* γ-gallium(II) selenide (space group R3m): r2SCAN+D3(BJ) softest optical mode frequency at q = 0 (negative if unstable) 59.07 cm⁻¹
* beta-dimagnesium silicide: LDA compression modulus 59 GPa; vs experiment: bulk modulus = 57 GPa
* trigonal Sc2Ge2Se5 (space group P-3m1): rev-vdW-DF2 mass per unit volume 4.948 g/cm3, mean distance to the closest neighbouring atom 2.721 Å, a-axis lattice constant 3.916 Å, unit-cell parameter c 15.92 Å, average distance from the Se site to its first coordination shell 2.775 Å
* tetragonal ordered Hf0.5Ti0.5O2 (space group I-4m2), (001) plane strained biaxially by -1%: GGA-PBEsol theoretical lowest direct bandgap 2.570 eV
* trigonal ZrSiC2 (space group P3m1): MACE-MPA-0+D3(BJ) (machine-learned potential) E_form 0.03 eV per atom
* cubic KSc3VP4 (space group P-43m), (001) plane strained biaxially by -2.4%: GGA-PBEsol atomic volume 26.0 A^3/atom
* rhombohedral PbHgSeTe (space group R3m), under an applied pressure of 0.5 GPa: r²SCAN near-Fermi-level density of states (DOS, window half-width ≈ 0.2 eV) 0.204 states/eV per atom, average electron speed at the Fermi level 4.565 10⁵ m/s
* tetragonal La2TiGaO6 (space group P4/mmm): GGA-PBEsol total magnetic moment per atom 0.07 μB per atom
* MgCd5Se3Te3 (space group P3m1): PET-OMat-S (machine-learned potential) G_Hill 13.60 GPa, Young's modulus (Voigt–Reuss–Hill average) 36.52 GPa, elastic stiffness coefficient c11 58.80 GPa, elastic stiffness coefficient c12 31.90 GPa, elastic stiffness coefficient c13 26.05 GPa, elastic stiffness coefficient c33 63.01 GPa
* orthorhombic SbB3N4 (space group Pmm2): rev-vdW-DF2 atomic volume 13.3 A^3/atom
* AuPb2Sn2 (space group Ccc2), +2% biaxial strain in the (001) plane: r²SCAN near-Fermi-level density of states (DOS, window half-width ≈ 0.2 eV) 0.526 states/eV per atom, elastic strain energy 2.612 meV/atom, mean in-plane normal stress in the tension-positive convention 0.784 GPa
* orthorhombic Cd4STe2Se (space group Pmm2): LDA orientationally averaged effective hole mass (harmonic average) 0.120 m0
* tetragonal RhNiAl2 (space group P4/mmm), uniaxial strain ε = +1.2% along [001]: GGA-PBEsol atomic volume 12.5 A^3/atom
* trigonal TaMoS3Se (space group P3m1): LDA (remark: doubtful: it includes the strain energy of another functional's geometry) E_form -1.07 eV per atom
* monoclinic ordered Sn0.5Si0.5O2 (space group C2/m): r²SCAN CBM effective mass 0.57 m0
* calcite-type strontium carbonate, uniaxial strain ε = +3% along [1-100]: r²SCAN (remark: doubtful) orientationally averaged effective hole mass (harmonic average) 2.659 m0